DFT-PBE gives Zr2MnCoSe2 (space group R3m) (-2% biaxial strain in the (0001) plane) a (0001) out-of-plane strain of 2.132 %. DFT-PBE gives ordered In₀.₇₅Ga₀.₂₅N (space group No. 156) (+2% biaxial strain in the (0001) plane) a (0001) out-of-plane strain of -1.295 %. DFT-PBE gives GaBP2 (space group R3m) (+1.6% biaxial strain in the (0001) plane) a (0001) out-of-plane strain of -0.515 %. DFT-PBEsol gives ordered FeGe₀.₂₅Si₀.₇₅ (space group No. 146) (+2% biaxial strain in the (0001) plane) a (0001) out-of-plane strain of -1.186 %.